First-principles data

Crystal & Space group & Functional & Remark & Result \\
\hline
orthorhombic AsF₃ & Cmcm, orthorhombic & HSE06+D3 & - & volumetric mass density 3.804 g/cc; average distance from each atom to its closest neighbor 1.887 Å; lattice parameter along the a axis 3.202 Å; unit-cell edge length b 8.946 Å; length of lattice vector c 8.041 Å; average of the 9 shortest interatomic distances from the As site 2.521 Å \\
RbK2ScBr6 & R3 & MACE-MPA-0 (machine-learned potential) & without LO-TO splitting & maximum zone-center phonon frequency (no LO-TO splitting) 202 cm⁻¹ \\
CdHgS2 & P-4m2 & r2SCAN-L & - & atomic volume 26.2 A^3/atom \\
tetragonal YIrInGa₄ & P4/mmm, tetragonal & HSE & - & calculated band gap 0.00 eV \\